Calculated properties

formula  system  functional  remark  result
gaseous ZnMe(OiPr)  name: isopropoxo(methyl)zinc  binary-encounter-Bethe (BEB) theory on G0W0 levels//ωB97X-D3(BJ)  not checked against measurements  electron-impact TICS at 10 eV 0.0556 Å²; electron-impact TICS at 12 eV 0.534 Å²; electron-impact TICS at 15 eV 2.00 Å²; electron-impact TICS at 20 eV 5.45 Å²; electron-impact TICS at 30 eV 10.6 Å²; electron-impact TICS at 50 eV 15.2 Å²
V_N–O complex near the SiO2/polar GaN interface  5.9 Å deep in GaN, interface 2, N-face (000-1) GaN/SiO2  HISS  one site in one model; not checked against measurements  energy released on binding a free O atom, with the defect in charge state +1 both before and after 8.14 eV; energy cost of removing the bound O as a free atom with E_F at mid-gap of GaN 8.14 eV; O binding energy E_b (free-atom reference, positive if bound, E_F at the GaN CBM) 7.16 eV
non-crystalline Ga-Zn oxide of metal composition Ga:Zn = 2:1  O atom (neighbours Ga at 1.84 Å (which has 4 O), Zn at 1.95 Å (4 O), Ga at 1.96 Å (5 O)), quenched, defect-free, sample ID 8, 1 eV broadening applied, energy calibrant: measured ZnO peak  LAK with a full core hole on r2SCAN geometries  such values missed their lab check; a learned potential made the glass  O K-edge absorption onset at a cross section of 0.25 Mb 532.21 eV; spectral centroid E_c of the oxygen K-edge absorption in the range 528 to 548 eV 538.67 eV; E_peak (O K-edge XAS, peak 1 of 2) 533.9 eV; O K-edge absorption peak energy (2nd of 2 peaks) 538.3 eV
gaseous RuI2(CO)3  name: tricarbonyldiiodoruthenium  binary-encounter-Bethe (BEB) theory on G0W0 levels//ωB97X-D3(BJ)  not checked against measurements  electron-impact TICS at 10 eV 0.714 Å²; electron-impact TICS at 12 eV 2.90 Å²; electron-impact TICS at 15 eV 6.46 Å²; electron-impact TICS at 20 eV 11.5 Å²; electron-impact TICS at 30 eV 18.8 Å²; electron-impact TICS at 50 eV 24.1 Å²